Calculated properties

Compound; System; Method; Remark; Result
free-standing ZrO2 slab (parent phase: tetragonal P42/nmc, orientation: (001), cation layers: 6); indexed with a = 3.6 Å, b = 3.6 Å, c = 5.2 Å, clean slab biaxially strained by -3%; r2SCAN+rVV10; not checked against measurements; "mean cation–anion bond length in cation layer 1 (numbered from the surface, average of the two faces) 2.032 Å; mean cation–anion bond length in cation layer 2 (numbered from the surface, average of the two faces) 2.092 Å; mean cation–anion bond length in cation layer 3 (numbered from the surface, average of the two faces) 2.110 Å"
free-standing (111) slab of nonpolar orthorhombic (Pbcn) Hf0.5Zr0.5O2 with 5 cation layers; indexing cell: 4.9 × 5.7 × 5.2 Å, cation order: alternating Hf/Zr planes, H2O coverage: 2 per 48 Å² cell on each face; r2SCAN+rVV10; "not checked against measurements; sensitive to the arrangement of H"; "mean metal–ligand bond distance ⟨d⟩ in metal layer 1 numbered from the termination with the higher vacuum level 2.081 Å; mean metal–ligand bond distance ⟨d⟩ in metal layer 2 numbered from the termination with the higher vacuum level 2.089 Å; mean metal–ligand bond distance ⟨d⟩ in metal layer 3 numbered from the termination with the higher vacuum level 2.088 Å; mean metal–ligand bond distance ⟨d⟩ in metal layer 4 numbered from the termination with the higher vacuum level 2.089 Å; mean metal–ligand bond distance ⟨d⟩ in metal layer 5 numbered from the termination with the higher vacuum level 2.083 Å"
a free-standing (0001) film of 10 cation layers cut from wurtzite (P63mc) AlN; bare; r2SCAN+rVV10; not checked against measurements; "bond length averaged over cation layer 1 counting inward from the face toward which the polarization points 1.879 Å; bond length averaged over cation layer 2 counting inward from the face toward which the polarization points 1.885 Å; bond length averaged over cation layer 3 counting inward from the face toward which the polarization points 1.882 Å; bond length averaged over cation layer 4 counting inward from the face toward which the polarization points 1.882 Å; bond length averaged over cation layer 5 counting inward from the face toward which the polarization points 1.882 Å; bond length averaged over cation layer 6 counting inward from the face toward which the polarization points 1.882 Å"
unsupported 5-cation-layer (111) slab cleaved from ferroelectric o-HfO2 (Pca21); c as polar axis, F⁻ bound to the positive polar surface and F on O sites of the negative one, areal density 2 per 45 Å² each; r2SCAN+rVV10; not checked against measurements; "bond length averaged over cation layer 1 counting inward from the face toward which the polarization points 2.102 Å; bond length averaged over cation layer 2 counting inward from the face toward which the polarization points 2.139 Å; bond length averaged over cation layer 3 counting inward from the face toward which the polarization points 2.139 Å; bond length averaged over cation layer 4 counting inward from the face toward which the polarization points 2.137 Å; bond length averaged over cation layer 5 counting inward from the face toward which the polarization points 2.102 Å"
unsupported 2-cation-layer slab model of the brookite TiO2 (210) surface; indexed with a = 9.2 Å, b = 5.4 Å, c = 5.1 Å, no adsorbates; r2SCAN+rVV10; not checked against measurements; mean cation–anion bond length in cation layer 1 (numbered from the surface, average of the two faces) 1.905 Å